Computed values

Q: What does r²SCAN give for Nb3B4 in Immm?
A: The E_form is -0.8 eV atom⁻¹.

Task: estimate the HSE result for ilmenite-type ZnGeO3 in R-3.
Answer: E_form -1.6 eV atom⁻¹

Task: estimate the HSE result for Al₂GeS in I-42d.
Answer: E_form -0.5 eV atom⁻¹

Q: What does r²SCAN give for YAgPb in P-62m?
A: The E_form is -0.5 eV atom⁻¹.

Task: estimate the HSE result for KCuZnTe₂ in I-4m2.
Answer: E_form -0.7 eV atom⁻¹

Q: What does r²SCAN give for InTi₄N₃ in P6₃/mmc?
A: The E_form is -1.6 eV atom⁻¹.

Q: What does r2SCAN+rVV10 give for CdSiAsP in Cc?
A: The E_form is -0.2 eV atom⁻¹.

Task: estimate the r2SCAN+rVV10 result for AgCuZnSnSe4 in I-4.
Answer: E_form -0.4 eV atom⁻¹